Computed values

At the DFT-LDA level, NbAu₂ (space group Fd3̄m) shows an electronic DOS in a window of about ±0.2 eV centered on the Fermi energy of 1.776 states/eV per atom.

At the BEEF-vdW level, NdNiAl₂ (space group Cmcm) shows an electronic DOS in a window of about ±0.2 eV centered on the Fermi energy of 1.103 states/eV per atom, an electron spin polarization in an energy window around EF of 48.79 % and a maximum local spin moment of 3.219 Bohr magnetons.

At the DFT (PBEsol) level, HfTiNb₂Si₄ (space group Pmmm) shows an electronic DOS in a window of about ±0.2 eV centered on the Fermi energy of 0.534 states/eV per atom.

According to DFT (PBEsol), Ta2VS2Se4 (space group P3m1) has an electronic DOS in a window of about ±0.2 eV centered on the Fermi energy of 0.728 states/eV per atom, an electron spin polarization in an energy window around EF of -16.99 % and a maximum local spin moment of 0.710 Bohr magnetons.

According to r2SCAN meta-GGA, Sc₄RhCu₂In (space group R3̄m) (at 8 GPa) has an electronic DOS in a window of about ±0.2 eV centered on the Fermi energy of 0.578 states/eV per atom.

According to DFT (PBEsol), CaAuIn₃ (space group I4mm) has an electronic DOS in a window of about ±0.2 eV centered on the Fermi energy of 0.322 states/eV per atom.

According to r2SCAN meta-GGA, MoPt3 (space group Pm-3m) (-1.5% biaxial strain in the (001) plane) has an electronic DOS in a window of about ±0.2 eV centered on the Fermi energy of 0.687 states/eV per atom, an electron spin polarization in an energy window around EF of 68.21 % and a maximum local spin moment of 1.665 Bohr magnetons.

According to HISS+SOC, NiPtGe₂ (space group P2₁/m) has an electronic DOS in a window of about ±0.2 eV centered on the Fermi energy of 0.187 states/eV per atom.